Simulation summary

In2BiSbSe4Te2 in Cm, #8 by DFT-LDA (remark: doubtful: it includes the strain energy of another functional's geometry) -> enthalpy of mixing ΔH_mix from the P3m1 end members InSbSe2Te and InBiSe2Te 0.852 meV per atom